amorphous indium gallium zinc oxide with an atomic ratio of In:Ga:Zn = 1:3:2, O atom (bonded to 3 In and 1 Ga; 3.72 Å from the defect) at an O vacancy holding one H (charge -1; as H on metal; the missing O was bonded to 1 In and 3 Ga; nearest metals Ga at 1.8 Å, Ga at 2.2 Å, In at 2.2 Å, Ga at 2.4 Å and Ga at 3.0 Å) by LAK on r²SCAN geometries (remark: such values missed their lab check; a learned potential made the glass; metals trap two of the electrons, and in HSE06 such forms are almost never as stable as charge +1; includes a lasting rearrangement of the glass) -> ¹⁷O quadrupolar coupling constant C_Q -2.56 MHz
individual Hf atom on free-standing graphene with a pore-6 defect (six atoms of one ring removed) and 6 N substitutionals on the rim sites by RPBE on r²SCAN+rVV10 geometries (remark: the same calculation in r2SCAN+rVV10 missed its lab check) -> E_ads at the most favorable site, referenced to the isolated atom, positive for binding 7.33 eV, energy of the lowest-energy site referenced to the adatom on the pristine sheet -6.44 eV